First-principles data

crystal & symmetry & case & theory & remark & copper-63 quadrupolar coupling constant [MHz] \\
\hline
monoclinic hafnium dioxide & P2$_1$/c & defect pair of a Lu atom occupying a Hf lattice site and Cu at an interstitial site, charge +1, spin 1/2, about C1 symmetry, nucleus: Cu with 4 O at 1.90 to 1.92 Å and 2 Hf at 2.55 Å, part of the defect and with the most spin & r2SCAN on HSE06 geometries & not checked against measurements & 8.48 \\